C15H16N2O (space group Cc, no. 9) by r2SCAN+rVV10 → electrons per atom (filled shells, C 2p) 2.8, band centre from the valence band top (filled shells, C 2p) -5.48 eV, electrons per atom (filled shells, H 1s) 0.6, band centre from the valence band top (filled shells, H 1s) -5.91 eV, electrons per atom (filled shells, O 2p) 4.7, band centre from the valence band top (filled shells, O 2p) -4.08 eV
Mg3PdRh (space group Cmcm, no. 63) by r2SCAN → absorption of a small sphere in water (400 to 700 nm) 24 μm²/μm³, absorption of a small sphere in water (700 to 1350 nm) 5.3 μm²/μm³
AlCo2Ge (space group P4/mmm, no. 123) by r2SCAN → elastic constant (C11) 333 GPa, elastic constant (C12) 108 GPa, elastic constant (C13) 144 GPa, elastic constant (C33) 294 GPa, elastic constant (C44) 112 GPa, elastic constant (C66) 79.0 GPa
AgCuF6In (space group C2/c, no. 15) by r2SCAN → formation energy -2.08 eV/atom
CoK2O4Sn (space group I-4, no. 82) by HSE06 → sizes of the largest moments within atomic spheres (Co) 2.52 μB
α-CdCs2I4 (space group P21/m, no. 11) by r2SCAN+rVV10 shifted to the HSE06 gap → refractive index at long wavelengths 1.87, electronic permittivity 3.49, refractive index at 589 nm 1.93, birefringence at long wavelengths 0.014, birefringence at 589 nm 0.015, Abbe number 21
MgPdRhSb (space group F-43m, no. 216) by r2SCAN → electrons per atom (filled shells, Sb 5p) 3.6, band centre from the Fermi level (filled shells, Sb 5p) -4.69 eV
Ag2TaV2Se6 (space group C2/m) by r2SCAN → mean Bader charge (Ag) 0.46 e, mean Bader charge (Ta) 1.94 e, mean Bader charge (V) 1.33 e, mean Bader charge (Se) -0.92 e